Calculated properties

According to r²SCAN, V_O with added Cl near the a-Al2O3/a-InGaZnO4 interface (at a depth of 2.0 Å in amorphous Al2O3 from interface 1) (remark: one site in one model; shallow levels aren't counted) has a lowest-formation-energy charge state across the whole amorphous InGaZnO4 band gap of 1 e. At the r²SCAN level, O vacancy in the vicinity of the a-InGaZnO4/a-HfO2 interface (distance to interface 1 = 0.8 Å, in a-HfO2, nearest neighbors 1 × Ga, 2 × Hf, 1 × Zn) (remark: one site in one model; shallow levels aren't counted; a nearby site is lower; a lower state of another sort isn't counted; includes a wider rearrangement of the stack; a lower structure may be missing) shows a lowest-formation-energy charge state across the whole amorphous InGaZnO4 band gap of 2 e. According to TASK, interstitial H near the interface of amorphous SiO2 on amorphous InGaZnO4 (3.5 Å into the amorphous InGaZnO4 from interface 1, bonded to 1 O at charge +1, bonded to 1 Ga at charge -1) (remark: one site in one model; shallow levels aren't counted) has a lowest-formation-energy charge state across the whole amorphous InGaZnO4 band gap of 1 e.